formula, space group, system, functional, E_f [eV]
Zn3SSeTe, P3m1, "neutral Zn vacancy (next to 1 S and 3 Se), relative to the pure elements, supercell of 36 atoms", PBEsol, 2.84